We ran PBEsol on Hf3Ru3GeSi2 (space group P-62m) and found that its lowest q = 0 optical phonon frequency ν_opt (minus sign if imaginary) is 82.14 cm^-1. We ran PBEsol+SOC on bismuth monotelluride (BiTe) (space group Fm-3m) (+1.5% (001) biaxial strain, out-of-plane dimension fixed) and found that its DOS near EF (about ±0.2 eV) is 0.571 states/eV per atom and its average Fermi velocity is 10.25 10⁵ m/s. We ran rVV10 on C8H8N18O8 (space group P-1) (+2% biaxial strain in the (001) plane, other dimensions held) and found that its computed min. direct gap is 1.535 eV. We ran HSE06 on Mg2TlSbN4 (space group Pmn21) (in the unit cell of Mg2InSbN4) and found that its computed min. direct gap is 1.883 eV.